{"compound": "AlB₃N₃As", "space_group": "Cm, #8", "method": "PET-OMat-S (machine-learned potential)", "polycrystalline shear modulus in the Voigt-Reuss-Hill approximation [GPa]": 75.38, "Hill-averaged Young's modulus [GPa]": 192.6, "Poisson's ratio (Hill)": 0.277, "longitudinal acoustic velocity (polycrystalline average) [km s⁻¹]": 8.437, "v_t (polycrystal) [km s⁻¹]": 4.683, "θ_D from elastic constants [K]": 705.8}
{"compound": "W₅Fe", "space_group": "P4/mmm, #123", "method": "EAM (force field)", "polycrystalline shear modulus in the Voigt-Reuss-Hill approximation [GPa]": 137.0, "Hill-averaged Young's modulus [GPa]": 351.6, "elastic tensor component C11 [GPa]": 465.1, "elastic tensor component C12 [GPa]": 189.6, "elastic tensor component C13 [GPa]": 183.1, "elastic tensor component C33 [GPa]": 397.2}
{"compound": "InSbSe₄", "space_group": "C2/m, #12", "method": "PET-OMAD-S (machine-learned potential)", "polycrystalline shear modulus in the Voigt-Reuss-Hill approximation [GPa]": 18.93, "Hill-averaged Young's modulus [GPa]": 50.68, "Poisson's ratio (Hill)": 0.339, "longitudinal acoustic velocity (polycrystalline average) [km s⁻¹]": 3.498, "v_t (polycrystal) [km s⁻¹]": 1.728, "θ_D from elastic constants [K]": 199.9}
{"compound": "B₅AlP₄As₂", "space_group": "P3m1, #156", "method": "PET-MAD-S 1.6 (machine-learned potential)", "polycrystalline shear modulus in the Voigt-Reuss-Hill approximation [GPa]": 103.2, "Hill-averaged Young's modulus [GPa]": 244.6, "elastic tensor component C11 [GPa]": 282.8, "elastic tensor component C12 [GPa]": 54.78, "elastic tensor component C13 [GPa]": 41.05, "elastic tensor component C33 [GPa]": 325.5}
{"compound": "CaZnO2", "space_group": "Pnma", "method": "PBEsol", "polycrystalline shear modulus in the Voigt-Reuss-Hill approximation [GPa]": 61.45, "Hill-averaged Young's modulus [GPa]": 156.0, "Γ-point frequency of the computational cell's topmost phonon branch [cm-1]": 611.1, "Poisson's ratio (Hill)": 0.269, "longitudinal acoustic velocity (polycrystalline average) [km s⁻¹]": 6.325, "v_t (polycrystal) [km s⁻¹]": 3.555}
{"compound": "Pb₂GeSiO₈", "space_group": "C2/m, #12", "method": "PBEsol", "polycrystalline shear modulus in the Voigt-Reuss-Hill approximation [GPa]": 77.62, "Hill-averaged Young's modulus [GPa]": 203.1, "Poisson's ratio (Hill)": 0.308, "longitudinal acoustic velocity (polycrystalline average) [km s⁻¹]": 5.944, "v_t (polycrystal) [km s⁻¹]": 3.131, "θ_D from elastic constants [K]": 465.3}
{"compound": "Cd₃Zn₄Se₇", "space_group": "R3m, #160", "method": "PET-OMat-S (machine-learned potential)", "polycrystalline shear modulus in the Voigt-Reuss-Hill approximation [GPa]": 20.54, "Hill-averaged Young's modulus [GPa]": 54.07, "elastic tensor component C11 [GPa]": 78.49, "elastic tensor component C12 [GPa]": 33.46, "elastic tensor component C13 [GPa]": 31.11, "elastic tensor component C33 [GPa]": 94.08}
{"compound": "Na₃LiSr₂O₄", "space_group": "Cm, #8", "method": "PBEsol", "polycrystalline shear modulus in the Voigt-Reuss-Hill approximation [GPa]": 40.04, "Hill-averaged Young's modulus [GPa]": 99.14, "Γ-point frequency of the computational cell's topmost phonon branch [cm-1]": 465.4, "energy of mixing ΔE_mix (reference states: Na₂SrO₂ and Li₂SrO₂, both in space group P3̄m1) [meV per atom]": 20.01, "Poisson's ratio (Hill)": 0.238, "longitudinal acoustic velocity (polycrystalline average) [km s⁻¹]": 5.674}
{"compound": "Tl₂PbICl₃", "space_group": "Cm, #8", "method": "SevenNet-0 (machine-learned potential)", "polycrystalline shear modulus in the Voigt-Reuss-Hill approximation [GPa]": 2.67, "Hill-averaged Young's modulus [GPa]": 7.40, "Γ-point frequency of the computational cell's topmost phonon branch [cm-1]": 178.9, "Poisson's ratio (Hill)": 0.386, "longitudinal acoustic velocity (polycrystalline average) [km s⁻¹]": 1.688, "v_t (polycrystal) [km s⁻¹]": 0.727}
{"compound": "MgYCu2Ga2", "space_group": "P-3m1", "method": "PET-OMat-S (machine-learned potential)", "polycrystalline shear modulus in the Voigt-Reuss-Hill approximation [GPa]": 43.33, "Hill-averaged Young's modulus [GPa]": 109.5, "elastic tensor component C11 [GPa]": 156.6, "elastic tensor component C12 [GPa]": 59.53, "elastic tensor component C13 [GPa]": 43.85, "elastic tensor component C33 [GPa]": 104.5}
{"compound": "Pd2CuSn4", "space_group": "R-3m", "method": "MACE-MPA-0 (machine-learned potential)", "polycrystalline shear modulus in the Voigt-Reuss-Hill approximation [GPa]": 17.24, "Hill-averaged Young's modulus [GPa]": 47.87, "elastic tensor component C11 [GPa]": 88.78, "elastic tensor component C12 [GPa]": 64.83, "elastic tensor component C13 [GPa]": 58.16, "elastic tensor component C33 [GPa]": 104.1}
{"compound": "HfCuNi3Zn", "space_group": "R3m", "method": "PET-OMat-S (machine-learned potential)", "polycrystalline shear modulus in the Voigt-Reuss-Hill approximation [GPa]": 70.18, "Hill-averaged Young's modulus [GPa]": 183.3, "elastic tensor component C11 [GPa]": 256.5, "elastic tensor component C12 [GPa]": 105.0, "elastic tensor component C13 [GPa]": 102.4, "elastic tensor component C33 [GPa]": 282.5}
{"compound": "SrCu3Zn2", "space_group": "P6/mmm", "method": "SevenNet-0 (machine-learned potential)", "polycrystalline shear modulus in the Voigt-Reuss-Hill approximation [GPa]": 18.14, "Hill-averaged Young's modulus [GPa]": 49.87, "elastic tensor component C11 [GPa]": 80.79, "elastic tensor component C12 [GPa]": 53.58, "elastic tensor component C13 [GPa]": 54.43, "elastic tensor component C33 [GPa]": 123.4}
{"compound": "Nb₂GaAl₃", "space_group": "R3̄m, #166", "method": "PET-MAD-S 1.6 (machine-learned potential)", "polycrystalline shear modulus in the Voigt-Reuss-Hill approximation [GPa]": 93.01, "Hill-averaged Young's modulus [GPa]": 229.2, "elastic tensor component C11 [GPa]": 269.1, "elastic tensor component C12 [GPa]": 76.52, "elastic tensor component C13 [GPa]": 81.83, "elastic tensor component C33 [GPa]": 265.3}
{"compound": "Au₂AgAl", "space_group": "Immm, #71", "method": "SevenNet-0 (machine-learned potential)", "polycrystalline shear modulus in the Voigt-Reuss-Hill approximation [GPa]": 8.58, "Hill-averaged Young's modulus [GPa]": 25.09, "Poisson's ratio (Hill)": 0.462, "longitudinal acoustic velocity (polycrystalline average) [km s⁻¹]": 3.095, "v_t (polycrystal) [km s⁻¹]": 0.821, "θ_D from elastic constants [K]": 108.0}
{"compound": "CaInMnF₆", "space_group": "P312, #149", "method": "SevenNet-l3i5 (machine-learned potential)", "remark": "doubtful: it relaxed to a cell whose proportions differ from the given one's by over 8%", "polycrystalline shear modulus in the Voigt-Reuss-Hill approximation [GPa]": 19.65, "Hill-averaged Young's modulus [GPa]": 52.30, "elastic tensor component C11 [GPa]": 92.13, "elastic tensor component C12 [GPa]": 51.43, "elastic tensor component C13 [GPa]": 41.56, "elastic tensor component C33 [GPa]": 48.77}
{"compound": "Ca₃AlGaAs₄", "space_group": "C2, #5", "method": "PET-OMat-S (machine-learned potential)", "polycrystalline shear modulus in the Voigt-Reuss-Hill approximation [GPa]": 27.11, "Hill-averaged Young's modulus [GPa]": 68.35, "Γ-point frequency of the computational cell's topmost phonon branch [cm-1]": 331.2, "energy of mixing ΔE_mix (reference states: Ca₃Al₂As₄ and Ca₃Ga₂As₄, both in space group C2/c) [meV per atom]": 0.289, "Poisson's ratio (Hill)": 0.261, "longitudinal acoustic velocity (polycrystalline average) [km s⁻¹]": 4.664}
{"compound": "BaSr2CaO4", "space_group": "Cmmm", "method": "MACE-MPA-0 (machine-learned potential)", "polycrystalline shear modulus in the Voigt-Reuss-Hill approximation [GPa]": 51.32, "Hill-averaged Young's modulus [GPa]": 127.9, "Γ-point frequency of the computational cell's topmost phonon branch [cm-1]": 399.9, "energy of mixing ΔE_mix (reference states: BaSr₃O₄ and BaCa₃O₄, both in space group Cmmm) [meV per atom]": -2.061, "Poisson's ratio (Hill)": 0.246, "longitudinal acoustic velocity (polycrystalline average) [km s⁻¹]": 5.583}
{"compound": "Pb4O2SBr2", "space_group": "C2/m", "method": "MACE-MPA-0 (machine-learned potential)", "polycrystalline shear modulus in the Voigt-Reuss-Hill approximation [GPa]": 11.22, "Hill-averaged Young's modulus [GPa]": 29.72, "Poisson's ratio (Hill)": 0.325, "longitudinal acoustic velocity (polycrystalline average) [km s⁻¹]": 2.432, "v_t (polycrystal) [km s⁻¹]": 1.240, "θ_D from elastic constants [K]": 138.5}
{"compound": "Ni₂CuIn₃", "space_group": "Cmmm, #65", "method": "MACE-MPA-0 (machine-learned potential)", "polycrystalline shear modulus in the Voigt-Reuss-Hill approximation [GPa]": 41.88, "Hill-averaged Young's modulus [GPa]": 108.2, "Poisson's ratio (Hill)": 0.292, "longitudinal acoustic velocity (polycrystalline average) [km s⁻¹]": 4.209, "v_t (polycrystal) [km s⁻¹]": 2.282, "θ_D from elastic constants [K]": 288.8}
{"compound": "Pb2SSe", "space_group": "R-3m", "method": "PBEsol", "polycrystalline shear modulus in the Voigt-Reuss-Hill approximation [GPa]": 31.55, "Hill-averaged Young's modulus [GPa]": 79.87, "elastic tensor component C11 [GPa]": 97.04, "elastic tensor component C12 [GPa]": 29.43, "elastic tensor component C13 [GPa]": 44.38}
{"compound": "Pt₈Pd", "space_group": "I4/mmm, #139", "method": "EAM (force field)", "polycrystalline shear modulus in the Voigt-Reuss-Hill approximation [GPa]": 63.48, "Hill-averaged Young's modulus [GPa]": 177.2, "elastic tensor component C11 [GPa]": 376.0, "elastic tensor component C12 [GPa]": 221.3, "elastic tensor component C13 [GPa]": 253.3, "elastic tensor component C33 [GPa]": 345.1}
{"compound": "Cu₂CoSiSe₄", "space_group": "I4̄2m, #121", "method": "SevenNet-l3i5 (machine-learned potential)", "polycrystalline shear modulus in the Voigt-Reuss-Hill approximation [GPa]": 21.33, "Hill-averaged Young's modulus [GPa]": 57.56, "Γ-point frequency of the computational cell's topmost phonon branch [cm-1]": 364.0, "Poisson's ratio (Hill)": 0.349, "longitudinal acoustic velocity (polycrystalline average) [km s⁻¹]": 4.208, "v_t (polycrystal) [km s⁻¹]": 2.027}
{"compound": "LiInZrSe₃", "space_group": "P2₁/m, #11", "method": "PBEsol", "polycrystalline shear modulus in the Voigt-Reuss-Hill approximation [GPa]": 20.44, "Hill-averaged Young's modulus [GPa]": 50.45, "Poisson's ratio (Hill)": 0.234, "longitudinal acoustic velocity (polycrystalline average) [km s⁻¹]": 3.352, "v_t (polycrystal) [km s⁻¹]": 1.975, "θ_D from elastic constants [K]": 226.7}
{"compound": "BaTiAs₂O₈", "space_group": "P3̄, #147", "method": "SevenNet-0 (machine-learned potential)", "polycrystalline shear modulus in the Voigt-Reuss-Hill approximation [GPa]": 25.75, "Hill-averaged Young's modulus [GPa]": 63.81, "elastic tensor component C11 [GPa]": 79.53, "elastic tensor component C12 [GPa]": 13.06, "elastic tensor component C13 [GPa]": 29.59, "elastic tensor component C33 [GPa]": 62.98}
{"compound": "AgHg₂InSe₃S", "space_group": "Cm, #8", "method": "PBEsol", "polycrystalline shear modulus in the Voigt-Reuss-Hill approximation [GPa]": 14.72, "Hill-averaged Young's modulus [GPa]": 40.46, "Γ-point frequency of the computational cell's topmost phonon branch [cm-1]": 282.5, "energy of mixing ΔE_mix (reference states: AgHg₂InS₄ and AgHg₂InSe₄, both in space group I4̄2m) [meV per atom]": 1.550, "Poisson's ratio (Hill)": 0.374, "longitudinal acoustic velocity (polycrystalline average) [km s⁻¹]": 3.272}
{"compound": "FrCsAgGaCl₆", "space_group": "F4̄3m, #216", "method": "PBEsol+SOC", "polycrystalline shear modulus in the Voigt-Reuss-Hill approximation [GPa]": 12.08, "Hill-averaged Young's modulus [GPa]": 32.38, "elastic tensor component C11 [GPa]": 46.05, "elastic tensor component C12 [GPa]": 27.53, "elastic tensor component C44 [GPa]": 14.44}
{"compound": "Au₂HPS₄", "space_group": "P1, #1", "method": "PBEsol", "polycrystalline shear modulus in the Voigt-Reuss-Hill approximation [GPa]": 6.64, "Hill-averaged Young's modulus [GPa]": 15.71, "Poisson's ratio (Hill)": 0.184, "longitudinal acoustic velocity (polycrystalline average) [km s⁻¹]": 1.798, "v_t (polycrystal) [km s⁻¹]": 1.119}
{"compound": "Sc₄Zr₂Pd₅Pt", "space_group": "C2/m, #12", "method": "PET-OMat-S (machine-learned potential)", "polycrystalline shear modulus in the Voigt-Reuss-Hill approximation [GPa]": 36.47, "Hill-averaged Young's modulus [GPa]": 99.06, "Γ-point frequency of the computational cell's topmost phonon branch [cm-1]": 215.2, "Poisson's ratio (Hill)": 0.358, "longitudinal acoustic velocity (polycrystalline average) [km s⁻¹]": 4.575, "v_t (polycrystal) [km s⁻¹]": 2.150}
{"compound": "Ga₆AlP₃As₄", "space_group": "R3m, #160", "method": "PET-OMAD-S (machine-learned potential)", "polycrystalline shear modulus in the Voigt-Reuss-Hill approximation [GPa]": 39.70, "Hill-averaged Young's modulus [GPa]": 100.2, "elastic tensor component C11 [GPa]": 131.4, "elastic tensor component C12 [GPa]": 44.11, "elastic tensor component C13 [GPa]": 34.99, "elastic tensor component C33 [GPa]": 140.8}
{"compound": "Ta₂HfC₃", "space_group": "Immm, #71", "method": "MACE-MPA-0 (machine-learned potential)", "polycrystalline shear modulus in the Voigt-Reuss-Hill approximation [GPa]": 231.2, "Hill-averaged Young's modulus [GPa]": 568.7, "Poisson's ratio (Hill)": 0.230, "longitudinal acoustic velocity (polycrystalline average) [km s⁻¹]": 6.904, "v_t (polycrystal) [km s⁻¹]": 4.088, "θ_D from elastic constants [K]": 596.7}
{"compound": "Pd₃AgAu₂O₆", "space_group": "P2/m, #10", "method": "MACE-MPA-0 (machine-learned potential)", "polycrystalline shear modulus in the Voigt-Reuss-Hill approximation [GPa]": 30.19, "Hill-averaged Young's modulus [GPa]": 83.40, "Γ-point frequency of the computational cell's topmost phonon branch [cm-1]": 506.8, "energy of mixing ΔE_mix (reference states: PdAgO₂ and PdAuO₂, both in space group Pmmm) [meV per atom]": -9.645, "Poisson's ratio (Hill)": 0.381, "longitudinal acoustic velocity (polycrystalline average) [km s⁻¹]": 4.160}